compound, symmetry, functional, calculated absorption edge offset above Eg [eV], direct optical absorption onset E_onset at 10 μm⁻¹ [eV], α_direct at λ = 589 nm [per μm], limiting efficiency of a 0.5-micrometre-thick solar cell based on the direct absorption spectrum [%]
La2MnFeO6, P-1, r2SCAN+U shifted to the HSE06 gap, 1.04, 2.20, 0.18, 8.4
Sr2Co2O5, "P1, triclinic", r2SCAN+U shifted to the HSE06 gap, 0.43, 2.30, 0.87, 15.5
Ta2VO6, "C2/m, monoclinic", r2SCAN+U shifted to the HSE06 gap, 0.25, 3.14, 0.00, 6.8
BaUMoO6, C2/c, r2SCAN+U shifted to the HSE06 gap, 0.21, 2.65, 1.6, 18.4
Sn2SeBrCl, P2/c, r2SCAN+rVV10 shifted to the HSE06 gap, 0.39, 2.55, 2.2, 19.9
Cs7Fe4S8, "Cc, monoclinic", r2SCAN+rVV10 shifted to the HSE06 gap, 0.36, 2.30, 0.00, 12.7
Cs3InGa8, "I-4m2, tetragonal", r2SCAN shifted to the HSE06 gap, 0.21, 0.92, 51, 14.9
AuInSe2, P-421m, r2SCAN+rVV10 shifted to the HSE06 gap, 0.21, 2.87, 0.00, 9.3
BaSrAg2As2, "P-3m1, trigonal", r2SCAN+rVV10 shifted to the HSE06 gap, 0.03, 1.93, 18, 17.4
HgSnTeO6, P-31c, r2SCAN shifted to the HSE06 gap, 0.85, 4.00, 0.00, 4.3
GdCdSbO, "P4/nmm, tetragonal", r2SCAN shifted to the HSE06 gap, 0.72, 2.06, 9.6, 14.1
KAsH2, "Pmmn, orthorhombic", r2SCAN shifted to the HSE06 gap, 0.04, 3.29, 0.00, 10.5